Simulation summary

ZnWN2 [P63mc] was studied in PET-OMat-S (machine-learned potential), where its arithmetic mean of the Voigt and Reuss shear moduli equals 126.8 GPa, its isotropic Young's modulus in the Voigt–Reuss–Hill (VRH) scheme equals 326.1 GPa, its elastic constant C<sub>11</sub> equals 486.0 GPa, its elastic constant C<sub>12</sub> equals 141.8 GPa, its elastic constant C<sub>13</sub> equals 100.7 GPa and its elastic constant C<sub>33</sub> equals 631.7 GPa. Within SevenNet-l3i5 (machine-learned potential), YInTe<sub>2</sub> [R-3m, rhombohedral] is found to have an arithmetic mean of the Voigt and Reuss shear moduli of 12.70 GPa, an isotropic Young's modulus in the Voigt–Reuss–Hill (VRH) scheme of 32.73 GPa, an elastic constant C<sub>11</sub> of 46.37 GPa, an elastic constant C<sub>12</sub> of 13.47 GPa, an elastic constant C<sub>13</sub> of 18.02 GPa and an elastic constant C<sub>33</sub> of 40.46 GPa.